r²SCAN molecular dynamics predicts that the recoil ejection of Al from the surface of clean Al(111) surface after addition of 1.2 O/nm² (out-of-plane outward kick to Al, recoil energy 5.224 eV, surface bonds 9 Al-Al and 1 Al-O, 0.76 Å below the highest atom, 0.83 nm² cell, T 0 K, one MD run) has a local magnetic moment in the atomic spheres of the Al at 75.3 fs of 0.00 μ_B, a local magnetic moment in the atomic spheres of the Al at 93.3 fs of 0.07 μ_B, a local magnetic moment in the atomic spheres of the Al at 120.3 fs of 0.10 μ_B and a local magnetic moment in the atomic spheres of the Al at 150.3 fs of 0.11 μ_B.

r²SCAN molecular dynamics predicts that the recoil ejection of Al from the surface of pristine AlN(10-10) (initial kinetic energy 15.51 eV on the Al atom 0.21 Å beneath the highest atom (Al-N bonds to the surface: 3), velocity 25° from the outward normal at a random open azimuth, 0.93 nm² cell, 0 K, one trajectory) has a local magnetic moment in the atomic spheres of the Al at 55.62 fs of 0.01 μ_B, a local magnetic moment in the atomic spheres of the Al at 67.84 fs of 0.01 μ_B and a local magnetic moment in the atomic spheres of the Al at 83.01 fs of 0.05 μ_B.